Simulation summary

| Compound | Space group | Case | experiment | Theory | Remark | Surface energy σ [J/m2] |
|---|---|---|---|---|---|---|
| Sc5CoAg4(1 1 0) surface | P4/mmm | 9.2 Å film | - | r2SCAN meta-GGA | - | 1.30 |
| YSeF | P63/mmc | (11-20) surface, 9.9 Å film | - | DFT-LDA | doubtful: it includes the strain energy of another functional's geometry | 1.03 |
| Cu2InSn(1 0 0) surface | Pmmn | 6.1 Å film | - | r2SCAN meta-GGA | - | 0.95 |
| HgZn2S2Se(11-20) surface | P3m1 | 6.0 Å film | - | r2SCAN+SOC | doubtful: it includes the strain energy of another functional's geometry | 0.39 |
| Sc3RhAl3Si2(10-10) surface | P-62m | 17.1 Å film | - | SevenNet-l3i5 (machine-learned potential) | - | 1.43 |
| scheelite-type europium(II) molybdate(0 0 1) surface | - | 11.5 Å film | - | PET-OMat-S (machine-learned potential) | - | 0.35 |
| trirutile zinc tantalate(1 0 0) surface | - | 7.1 Å film | - | vdW-DF3-opt2 | doubtful: it includes the strain energy of another functional's geometry | 1.19 |
| In2HfSiO7(0 1 0) surface | Cm | 4.4 Å film | - | HSE06 hybrid DFT | - | 1.18 |
| corundum-type In2O3 | R-3c | (0001) surface, 7.3 Å film | - | DFT (PBEsol) | - | 1.14 |
| Ta2NbW3(0 1 0) surface | Cmmm | 6.8 Å film | - | HSE12 | doubtful: it includes the strain energy of another functional's geometry | 3.32 |
| TiNi3Al4(1 0 0) surface | I4/mmm | 7.7 Å film | - | r2SCAN meta-GGA | - | 1.85 |
| Ca2Pd6As3(10-10) surface | P-62m | 12.6 Å film | - | SevenNet-0 (machine-learned potential) | - | 0.68 |
| Ti5MnIr6(0 0 1) surface | P2/m | 19.8 Å film | - | HSE06 hybrid DFT | not the ground state; doubtful: it includes the strain energy of another functional's geometry | 2.20 |
| RuCoAl(0 0 1) surface | Cmcm | 4.2 Å film | - | PET-OMat-S (machine-learned potential) | - | 1.73 |
| LaScGa2(1 1 0) surface | Fm-3m | 10.0 Å film | - | PET-OMat-S (machine-learned potential) | - | 0.88 |
| indium phosphide (InP) | P42/mnm | (1 0 0) slab, 10.8 Å film | InP (F-43m): surface energy 0.86 J/m² ((110) face, fracture surface energy) | r2SCAN meta-GGA | - | 0.47 |